Calculated properties

We ran revPBE on the (100) surface of MoSi2-type PdTi2 in I4/mmm (7.7 Å thin film) and found that its mean density of states in a window of roughly ±0.2 eV centred on EF is 1.256 states/eV per atom.